Relaxed structures from a DFT study of an ordered monolayer of the carboxylic acid C7H6O2 (R-COOH → RCOO* + ½ H2, R = phenyl) on bare Ti(0001)

They can include metastable forms, forms that only their symmetry keeps from distorting, and reference structures, such as a clean host or a free molecule. Many lattices were held, and may come from another functional. Learned potentials proposed many of the starting structures, and made any amorphous part.

A slab (14 C, 10 H, 4 O and 24 Ti atoms), relaxed in rev-vdW-DF2 with the first 12 atoms held:
52
Lattice="-8.7827 0 0 0 -5.0707 0 0 0 36" pbc="T T F"
Ti -5.855 -3.381 1
Ti -2.928 -3.381 1
Ti 0 -3.381 1
Ti -7.319 -0.845 1
Ti -4.391 -0.845 1
Ti -1.464 -0.845 1
Ti -7.319 -4.226 3.313
Ti -4.391 -4.226 3.313
Ti -1.464 -4.226 3.313
Ti -5.855 -1.69 3.313
Ti -2.928 -1.69 3.313
Ti 0 -1.69 3.313
Ti -2.804 -3.277 5.648
Ti -0.03 -3.547 5.656
Ti -6.029 -3.282 5.725
Ti -4.423 -1.015 5.652
Ti -1.635 -0.753 5.718
Ti -7.19 -0.735 5.659
Ti -4.387 -4.237 7.647
Ti -8.774 -1.691 7.652
Ti -7.387 -4.206 8.032
Ti -1.515 -4.174 8.015
Ti -2.999 -1.675 8.018
Ti -5.909 -1.645 8.035
O -5.756 -4.798 9.133
O -4.564 -2.767 9.123
O -1.355 -2.268 9.121
O -0.199 -0.22 9.124
C -1.46 -0.876 9.535
C -5.791 -3.405 9.563
H -3.024 -4.107 10.744
C -6.041 -3.247 11.017
C -1.706 -0.734 11.001
H -7.42 -4.922 11.132
H -4.724 -1.537 11.245
C -2.545 -4.781 11.463
H -0.452 -2.409 11.566
C -6.94 -4.105 11.676
C -5.427 -2.211 11.741
C -1.102 -1.604 11.922
C -2.779 -4.622 12.829
C -7.215 -3.927 13.031
C -5.707 -2.04 13.096
H -3.439 -3.822 13.173
C -1.342 -1.447 13.286
H -7.915 -4.606 13.525
H -5.221 -1.227 13.641
C -6.602 -2.893 13.746
C -2.179 -0.423 13.742
H -0.875 -2.136 13.996
H -6.821 -2.753 14.808
H -2.371 -0.308 14.812

A slab (14 C, 10 H, 4 O and 24 Ti atoms), relaxed in rev-vdW-DF2 with the first 12 atoms held:
52
Lattice="-8.7827 0 0 0 -5.0707 0 0 0 36" pbc="T T F"
Ti -5.855 -3.381 1
Ti -2.928 -3.381 1
Ti 0 -3.381 1
Ti -7.319 -0.845 1
Ti -4.391 -0.845 1
Ti -1.464 -0.845 1
Ti -7.319 -4.226 3.313
Ti -4.391 -4.226 3.313
Ti -1.464 -4.226 3.313
Ti -5.855 -1.69 3.313
Ti -2.928 -1.69 3.313
Ti 0 -1.69 3.313
Ti -0.032 -3.554 5.654
Ti -6.029 -3.285 5.722
Ti -2.799 -3.274 5.653
Ti -4.423 -1.018 5.655
Ti -1.638 -0.75 5.722
Ti -7.19 -0.737 5.654
Ti -4.381 -4.237 7.644
Ti -8.773 -1.701 7.644
Ti -7.383 -4.212 8.025
Ti -1.514 -4.185 8.023
Ti -5.905 -1.65 8.025
Ti -2.992 -1.675 8.026
O -5.747 -4.806 9.12
O -4.572 -2.769 9.12
O -1.356 -2.268 9.122
O -0.179 -0.231 9.117
C -5.794 -3.421 9.564
C -1.402 -0.882 9.563
C -6.015 -3.294 11.025
C -1.624 -0.747 11.023
H -0.576 -3.929 11.186
H -2.738 -2.594 11.207
H -4.973 -1.404 11.197
H -7.126 -0.073 11.2
C -1.136 -4.701 11.717
C -6.735 -4.272 11.726
C -5.529 -2.179 11.725
C -2.346 -1.72 11.729
C -1.344 -4.577 13.089
C -6.937 -4.15 13.099
C -5.736 -2.064 13.098
C -2.55 -1.589 13.101
H -7.488 -4.931 13.625
H -0.942 -3.707 13.609
H -3.102 -2.367 13.631
H -5.337 -1.195 13.622
C -6.439 -3.048 13.795
C -2.049 -0.484 13.791
H -6.596 -2.956 14.872
H -2.207 -0.387 14.868

A slab (14 C, 10 H, 4 O and 24 Ti atoms), relaxed in rev-vdW-DF2 with the first 12 atoms held:
52
Lattice="-8.7827 0 0 0 -5.0707 0 0 0 36" pbc="T T F"
Ti -5.855 -3.381 1
Ti -2.928 -3.381 1
Ti 0 -3.381 1
Ti -7.319 -0.845 1
Ti -4.391 -0.845 1
Ti -1.464 -0.845 1
Ti -7.319 -4.226 3.313
Ti -4.391 -4.226 3.313
Ti -1.464 -4.226 3.313
Ti -5.855 -1.69 3.313
Ti -2.928 -1.69 3.313
Ti 0 -1.69 3.313
Ti -5.932 -3.358 5.56
Ti -0.044 -3.433 5.693
Ti -2.811 -3.283 5.662
Ti -4.449 -1.02 5.687
Ti -7.285 -0.929 5.691
Ti -1.593 -0.731 5.769
Ti -4.351 -4.199 7.634
Ti -7.247 -4.271 7.767
Ti -0.039 -1.666 7.906
Ti -1.424 -4.11 8.025
Ti -5.88 -1.831 7.992
Ti -3.001 -1.582 8.07
O -7.45 -2.644 9.109
O -3.03 -4.772 9.176
O -4.254 -2.767 9.205
O -8.66 -4.63 9.256
C -8.685 -3.231 9.586
C -4.232 -4.146 9.672
C -4.613 -4.447 11.049
C -0.213 -2.9 11
H -7.705 -1.154 11.11
H -1.59 -4.55 11.222
H -5.995 -2.791 11.211
H -3.316 -1.115 11.229
C -8.427 -1.783 11.636
C -5.569 -3.659 11.714
C -1.154 -3.673 11.7
C -4.06 -0.483 11.722
C -0.005 -1.462 12.944
C -5.96 -3.967 13.015
C -1.521 -3.338 13.002
C -4.446 -0.778 13.028
H -8.331 -0.592 13.421
H -2.258 -3.956 13.522
H -6.707 -3.339 13.508
H -4.001 -1.638 13.531
C -0.946 -2.231 13.632
C -5.398 -5.061 13.681
H -1.23 -1.968 14.654
H -5.701 -0.229 14.703

A slab (14 C, 10 H, 4 O and 24 Ti atoms), relaxed in rev-vdW-DF2 with the first 12 atoms held:
52
Lattice="-8.7827 0 0 0 -5.0707 0 0 0 36" pbc="T T F"
Ti -5.855 -3.381 1
Ti -2.928 -3.381 1
Ti 0 -3.381 1
Ti -7.319 -0.845 1
Ti -4.391 -0.845 1
Ti -1.464 -0.845 1
Ti -7.319 -4.226 3.313
Ti -4.391 -4.226 3.313
Ti -1.464 -4.226 3.313
Ti -5.855 -1.69 3.313
Ti -2.928 -1.69 3.313
Ti 0 -1.69 3.313
Ti -8.766 -3.587 5.621
Ti -7.137 -0.772 5.626
Ti -6.046 -3.295 5.661
Ti -2.722 -3.249 5.698
Ti -4.404 -1.087 5.705
Ti -1.648 -0.695 5.695
Ti -4.363 -4.243 7.632
Ti -8.772 -1.661 7.657
Ti -7.286 -4.428 8.01
Ti -1.368 -4.093 8.136
Ti -5.798 -1.845 8.104
Ti -2.886 -1.561 8.065
O -2.983 -4.752 9.205
O -8.523 -3.283 9.195
O -4.165 -2.724 9.155
O -7.358 -1.259 9.247
C -4.182 -4.083 9.675
C -8.555 -1.932 9.702
C -4.523 -4.212 11.092
H -1.495 -3.483 11.099
H -5.885 -2.515 11.075
C -0.129 -1.79 11.115
H -3.227 -0.843 11.459
H -7.618 -0.087 11.478
C -5.446 -3.319 11.672
C -1.066 -2.67 11.692
C -8.356 -0.771 11.907
C -3.955 -0.15 11.888
C -5.79 -3.433 13.015
C -1.439 -2.532 13.025
C -8.736 -0.638 13.243
C -4.309 -0.259 13.234
H -6.504 -2.724 13.443
H -2.164 -3.231 13.45
H -8.298 -4.908 13.842
C -5.222 -4.44 13.804
C -0.884 -1.513 13.808
H -3.86 -1.05 13.838
H -5.49 -4.531 14.859
H -1.183 -1.398 14.853

A slab (24 Ti atoms), relaxed in rev-vdW-DF2 with the first 12 atoms held:
24
Lattice="-8.7827 0 0 0 -5.0707 0 0 0 36" pbc="T T F"
Ti -5.855 -3.381 1
Ti -2.928 -3.381 1
Ti 0 -3.381 1
Ti -7.319 -0.845 1
Ti -4.391 -0.845 1
Ti -1.464 -0.845 1
Ti -7.319 -4.226 3.313
Ti -4.391 -4.226 3.313
Ti -1.464 -4.226 3.313
Ti -5.855 -1.69 3.313
Ti -2.928 -1.69 3.313
Ti 0 -1.69 3.313
Ti -5.906 -3.369 5.686
Ti -2.89 -3.367 5.687
Ti -0.003 -3.442 5.693
Ti -4.393 -0.908 5.693
Ti -7.282 -0.828 5.687
Ti -1.512 -0.834 5.687
Ti -4.399 -4.236 7.77
Ti -0.006 -1.702 7.772
Ti -7.323 -4.24 7.875
Ti -1.475 -4.241 7.869
Ti -5.867 -1.705 7.868
Ti -2.931 -1.706 7.874

A slab (14 C, 10 H, 4 O and 28 Ti atoms), relaxed in rev-vdW-DF2 with the first 14 atoms held:
56
Lattice="-10.2465 2.5354 0 0 -5.0707 0 0 0 36" pbc="T T F"
Ti -5.855 -3.381 1
Ti -2.928 -3.381 1
Ti 0 -3.381 1
Ti -7.319 -0.845 1
Ti -4.391 -0.845 1
Ti -1.464 -0.845 1
Ti -8.783 1.69 1
Ti -1.464 -4.226 3.313
Ti -8.783 -1.69 3.313
Ti -5.855 -1.69 3.313
Ti -2.928 -1.69 3.313
Ti 0 -1.69 3.313
Ti -7.319 0.845 3.313
Ti -4.391 0.845 3.313
Ti -5.934 -3.339 5.613
Ti -4.39 -1.039 5.637
Ti -1.597 -0.737 5.639
Ti -2.746 -3.295 5.724
Ti -10.169 -0.983 5.668
Ti -8.707 1.753 5.674
Ti -7.234 -0.791 5.79
Ti -4.414 0.772 7.643
Ti -0.052 -1.681 7.651
Ti -7.34 0.955 7.916
Ti -1.404 -4.214 8.007
Ti -5.697 -1.778 7.969
Ti -2.854 -1.674 8.014
Ti -8.702 -1.614 8.027
O -4.217 -2.775 9.114
O -3.048 0.248 9.116
O -8.893 0.326 9.095
O -10.072 2.36 9.118
C -2.956 -3.43 9.524
C -8.849 1.713 9.529
H -1.35 -1.629 10.736
C -2.709 -3.292 10.991
H -7.068 0.278 10.981
C -8.535 1.879 10.967
H -9.929 -1.562 11.282
C -1.842 -2.294 11.455
H -3.982 0.121 11.546
C -7.545 1.075 11.562
C -9.157 -2.191 11.731
C -3.322 -4.157 11.91
C -1.592 -2.152 12.821
C -7.181 1.279 12.89
C -8.79 -1.997 13.063
H -0.909 -1.371 13.166
C -3.07 -4.016 13.274
H -6.412 0.646 13.34
C -7.799 -2.791 13.646
H -9.282 -1.211 13.642
C -2.207 -3.015 13.731
H -3.539 0.369 13.985
H -7.51 -2.632 14.688
H -2.007 -2.914 14.801

A slab (14 C, 10 H, 4 O and 28 Ti atoms), relaxed in rev-vdW-DF2 with the first 14 atoms held:
56
Lattice="-10.2465 2.5354 0 0 -5.0707 0 0 0 36" pbc="T T F"
Ti -5.855 -3.381 1
Ti -2.928 -3.381 1
Ti 0 -3.381 1
Ti -7.319 -0.845 1
Ti -4.391 -0.845 1
Ti -1.464 -0.845 1
Ti -8.783 1.69 1
Ti -1.464 -4.226 3.313
Ti -8.783 -1.69 3.313
Ti -5.855 -1.69 3.313
Ti -2.928 -1.69 3.313
Ti 0 -1.69 3.313
Ti -7.319 0.845 3.313
Ti -4.391 0.845 3.313
Ti -7.236 -0.86 5.599
Ti -4.444 -0.844 5.61
Ti -8.797 1.501 5.647
Ti -3.039 -3.503 5.69
Ti -5.891 -3.431 5.71
Ti -1.323 -0.68 5.678
Ti -0.234 -3.236 5.765
Ti -8.765 -1.714 7.614
Ti -2.842 -1.583 7.696
Ti -5.849 -1.809 7.864
Ti -7.411 0.72 7.893
Ti -0.065 -1.529 8.112
Ti -4.487 0.728 8.056
Ti -1.538 -3.962 8.192
O -10.117 -2.176 9.133
O -4.33 -1.154 9.125
O -8.868 -0.177 9.081
O -3.19 -3.183 9.216
C -4.419 -2.531 9.519
C -10.059 -0.794 9.6
H -6.373 -1.105 10.735
C -4.945 -2.74 10.887
C -10.18 -0.685 11.072
H -1.27 0.151 11.247
H -8.848 1.021 11.245
C -6.011 -1.94 11.345
H -3.663 0.651 11.346
C -4.48 -3.787 11.697
C -0.77 -4.103 11.777
C -9.509 0.33 11.775
C -6.602 -2.192 12.581
H -7.428 -1.56 12.918
C -5.068 1.044 12.939
C -0.944 -3.964 13.151
C -9.681 0.457 13.153
C -6.13 -3.236 13.384
H -4.702 0.22 13.557
H -1.594 -4.662 13.685
H -9.154 1.252 13.686
C -0.278 -2.95 13.846
H -6.588 -3.432 14.356
H -0.413 -2.843 14.925

A slab (14 C, 10 H, 4 O and 28 Ti atoms), relaxed in rev-vdW-DF2 with the first 14 atoms held:
56
Lattice="-10.2465 2.5354 0 0 -5.0707 0 0 0 36" pbc="T T F"
Ti -5.855 -3.381 1
Ti -2.928 -3.381 1
Ti 0 -3.381 1
Ti -7.319 -0.845 1
Ti -4.391 -0.845 1
Ti -1.464 -0.845 1
Ti -8.783 1.69 1
Ti -1.464 -4.226 3.313
Ti -8.783 -1.69 3.313
Ti -5.855 -1.69 3.313
Ti -2.928 -1.69 3.313
Ti 0 -1.69 3.313
Ti -7.319 0.845 3.313
Ti -4.391 0.845 3.313
Ti -7.352 -0.85 5.536
Ti -4.296 -0.745 5.637
Ti -5.922 -3.554 5.689
Ti -3.059 -3.313 5.742
Ti -0.107 -3.286 5.711
Ti -1.376 -0.78 5.727
Ti -8.768 1.532 5.684
Ti -5.84 -1.715 7.647
Ti -8.728 -1.764 7.676
Ti -1.455 -4.12 7.911
Ti -2.954 -1.595 7.893
Ti -7.344 0.639 8.004
Ti -0.022 -1.625 8.066
Ti -4.421 0.898 8.056
O -10.17 -2.235 9.12
O -4.415 -2.247 9.14
O -8.913 -0.252 9.144
O -5.686 -0.27 9.197
C -10.173 -0.848 9.532
C -5.614 -1.642 9.668
C -0.304 -3.156 10.946
C -5.964 -1.957 11.048
H -1.693 0.25 10.996
H -4.519 -3.566 11.233
H -7.471 -0.413 11.2
H -9.264 1.108 11.219
C -1.285 -3.967 11.544
C -5.332 -3.022 11.72
C -6.99 -1.252 11.703
C -10.019 0.46 11.671
C -1.732 -3.691 12.835
C -5.742 -3.385 13.001
C -0.216 -1.815 12.967
C -7.395 -1.624 12.982
H -2.493 -4.331 13.287
H -8.199 -1.065 13.468
H -5.254 0.846 13.503
H -10.035 1.563 13.516
C -6.778 -2.695 13.636
C -1.2 -2.615 13.553
H -7.103 -2.99 14.637
H -1.553 -2.403 14.565

A slab (14 C, 10 H, 4 O and 28 Ti atoms), relaxed in rev-vdW-DF2 with the first 14 atoms held:
56
Lattice="-10.2465 2.5354 0 0 -5.0707 0 0 0 36" pbc="T T F"
Ti -5.855 -3.381 1
Ti -2.928 -3.381 1
Ti 0 -3.381 1
Ti -7.319 -0.845 1
Ti -4.391 -0.845 1
Ti -1.464 -0.845 1
Ti -8.783 1.69 1
Ti -1.464 -4.226 3.313
Ti -8.783 -1.69 3.313
Ti -5.855 -1.69 3.313
Ti -2.928 -1.69 3.313
Ti 0 -1.69 3.313
Ti -7.319 0.845 3.313
Ti -4.391 0.845 3.313
Ti -7.285 -1.008 5.623
Ti -8.868 1.736 5.6
Ti -2.915 -3.591 5.705
Ti -5.688 -3.313 5.679
Ti -4.536 -0.783 5.659
Ti -1.395 -0.829 5.671
Ti -10.205 -0.788 5.756
Ti -7.33 0.855 7.637
Ti -2.981 -1.797 7.66
Ti -8.543 -1.586 7.903
Ti -10.229 0.995 7.913
Ti -1.356 -4.195 8.014
Ti -5.74 -1.903 8.124
Ti -4.32 0.591 8.111
O -1.515 -2.266 9.071
O -2.69 -0.238 9.121
O -7.156 -0.72 9.162
O -5.923 1.28 9.185
C -1.444 -0.884 9.511
C -5.948 -0.102 9.609
H -10.077 -1.617 10.715
C -1.153 -0.771 10.974
C -5.696 -0.277 11.059
H -4.292 -3.701 11.172
H -7.046 -1.959 11.277
C -0.286 -4.843 11.436
H -2.391 -2.453 11.533
C -4.773 0.554 11.718
C -6.33 -1.303 11.779
C -1.725 -1.664 11.893
C -10.24 -2.195 12.795
C -6.045 -1.49 13.132
H -9.561 -1.411 13.14
C -4.488 0.357 13.066
C -1.43 -1.554 13.25
H -3.767 -4.062 13.565
H -6.542 -2.295 13.678
C -0.565 -0.553 13.704
C -5.122 -0.665 13.779
H -1.874 -2.257 13.96
H -4.896 -0.817 14.837
H -0.331 -0.475 14.769

A slab (14 C, 10 H, 4 O and 28 Ti atoms), relaxed in rev-vdW-DF2 with the first 14 atoms held:
56
Lattice="5.8552 5.0707 0 -7.319 2.5354 0 0 0 36" pbc="T T F"
Ti -2.928 1.69 1
Ti 0 1.69 1
Ti -4.391 4.226 1
Ti -1.464 4.226 1
Ti 1.464 4.226 1
Ti 4.391 4.226 1
Ti 0 6.761 1
Ti -1.464 0.845 3.313
Ti -5.855 3.381 3.313
Ti -2.928 3.381 3.313
Ti 0 3.381 3.313
Ti 2.928 3.381 3.313
Ti -1.464 5.916 3.313
Ti 1.464 5.916 3.313
Ti 4.44 4.315 5.55
Ti -1.443 4.146 5.576
Ti -4.452 4.228 5.593
Ti -2.951 1.495 5.662
Ti 1.235 4.329 5.749
Ti 0.111 6.93 5.717
Ti 0.022 1.778 5.817
Ti 2.996 3.384 7.624
Ti -2.831 3.394 7.669
Ti -1.493 5.886 7.666
Ti -1.462 0.842 7.969
Ti -5.739 3.458 8.084
Ti 1.389 5.899 8.115
Ti -0.006 3.507 8.517
O 2.867 4.867 9.046
O -1.521 7.516 9.146
O 1.769 2.766 9.189
C -2.703 4.971 9.46
C -1.96 2.602 9.639
C -3.156 3.571 9.681
C 1.855 4.093 9.743
C -0.718 6.54 9.652
O -5.299 1.835 9.782
H -2.262 1.566 9.862
C -1.293 5.26 9.889
H -3.388 5.687 9.919
H -3.883 3.397 10.478
C -0.94 2.979 10.617
C -0.623 4.31 10.736
C 2.181 4.056 11.204
H -0.497 2.223 11.272
H 1.865 1.927 11.415
H 2.49 6.194 11.367
H 0.066 4.684 11.488
C 2.138 2.852 11.926
C 2.518 5.237 11.888
C 2.838 5.206 13.244
C 2.459 2.826 13.283
H -2.755 1.065 13.755
H -4.886 4.411 13.822
C 2.819 3.999 13.948
H 3.074 3.976 15.009

A slab (28 Ti atoms), relaxed in rev-vdW-DF2 with the first 14 atoms held:
28
Lattice="5.8552 5.0707 0 -7.319 2.5354 0 0 0 36" pbc="T T F"
Ti -2.928 1.69 1
Ti 0 1.69 1
Ti -4.391 4.226 1
Ti -1.464 4.226 1
Ti 1.464 4.226 1
Ti 4.391 4.226 1
Ti 0 6.761 1
Ti -1.464 0.845 3.313
Ti -5.855 3.38 3.313
Ti -2.928 3.38 3.313
Ti 0 3.38 3.313
Ti 2.928 3.38 3.313
Ti -1.464 5.916 3.313
Ti 1.464 5.916 3.313
Ti -2.925 1.693 5.694
Ti 0.01 1.695 5.694
Ti -4.382 4.226 5.69
Ti -1.462 4.222 5.696
Ti 1.468 4.231 5.694
Ti 4.398 4.229 5.691
Ti 0.005 6.762 5.691
Ti -1.459 0.848 7.833
Ti -5.847 3.38 7.837
Ti -2.929 3.381 7.842
Ti 0.004 3.384 7.84
Ti 2.932 3.381 7.832
Ti -1.46 5.917 7.836
Ti 1.465 5.918 7.84

A slab (28 Ti atoms), relaxed in rev-vdW-DF2 with the first 14 atoms held:
28
Lattice="-10.2465 2.5354 0 0 -5.0707 0 0 0 36" pbc="T T F"
Ti -5.855 -3.381 1
Ti -2.928 -3.381 1
Ti 0 -3.381 1
Ti -7.319 -0.845 1
Ti -4.391 -0.845 1
Ti -1.464 -0.845 1
Ti -8.783 1.69 1
Ti -1.464 -4.226 3.313
Ti -8.783 -1.69 3.313
Ti -5.855 -1.69 3.313
Ti -2.928 -1.69 3.313
Ti 0 -1.69 3.313
Ti -7.319 0.845 3.313
Ti -4.391 0.845 3.313
Ti -5.878 -3.39 5.69
Ti -2.9 -3.367 5.69
Ti -0.006 -3.416 5.69
Ti -4.383 -0.884 5.688
Ti -7.312 -0.833 5.688
Ti -1.49 -0.834 5.693
Ti -8.765 1.67 5.69
Ti -8.766 -1.707 7.824
Ti -5.849 -1.706 7.831
Ti 0.001 -1.71 7.803
Ti -4.377 0.83 7.797
Ti -1.457 -4.241 7.855
Ti -2.916 -1.702 7.86
Ti -7.311 0.83 7.864

A slab (7 C, 5 H, 2 O and 16 Ti atoms), relaxed in rev-vdW-DF2 with the first 8 atoms held:
30
Lattice="5.8552 0 0 -2.9276 5.0707 0 0 0 36" pbc="T T F"
Ti 0 1.69 1
Ti 2.928 1.69 1
Ti -1.464 4.226 1
Ti 1.464 4.226 1
Ti 1.464 0.845 3.313
Ti 4.391 0.845 3.313
Ti 0 3.381 3.313
Ti 2.928 3.381 3.313
Ti 1.435 4.205 5.639
Ti 0.088 1.634 5.691
Ti 2.977 1.711 5.723
Ti -1.478 4.333 5.69
Ti 4.462 0.763 7.828
Ti -0.127 3.318 7.802
Ti 2.895 3.476 7.83
Ti 1.581 0.919 8.075
O 1.422 2.835 9.13
O 0.281 4.901 9.151
C 1.529 4.23 9.492
H 4.719 1.543 10.743
C 1.997 4.455 10.88
H 2.32 2.362 11.325
C 5.042 0.7 11.366
C 2.418 3.388 11.688
C -0.268 0.94 12.625
H -0.164 1.969 12.978
C 2.954 3.635 12.953
C -2.771 4.943 13.423
H 3.272 2.793 13.573
H 0.589 0.061 14.408

A slab (7 C, 5 H, 2 O and 16 Ti atoms), relaxed in rev-vdW-DF2 with the first 8 atoms held:
30
Lattice="-5.8552 0 0 0 -5.0707 0 0 0 36" pbc="T T F"
Ti -2.928 -3.381 1
Ti 0 -3.381 1
Ti -4.391 -0.845 1
Ti -1.464 -0.845 1
Ti -4.391 -4.226 3.313
Ti -1.464 -4.226 3.313
Ti -2.928 -1.69 3.313
Ti 0 -1.69 3.313
Ti -5.765 -3.304 5.622
Ti -2.997 -3.361 5.68
Ti -1.539 -0.984 5.651
Ti -4.522 -0.742 5.77
Ti -1.393 -4.273 7.666
Ti -4.369 -4.12 7.931
Ti -0.177 -1.738 7.941
Ti -3.067 -1.649 7.97
O -2.813 -4.731 9.111
O -1.643 -2.689 9.092
C -2.863 -3.335 9.504
H -4.808 -4.593 10.897
C -3.229 -3.101 10.92
H -1.749 -1.559 11.258
C -4.317 -3.801 11.474
C -2.595 -2.106 11.681
C -4.777 -3.489 12.751
C -3.056 -1.804 12.963
H -5.631 -4.032 13.164
C -4.151 -2.485 13.499
H -2.561 -1.02 13.54
H -4.519 -2.235 14.496
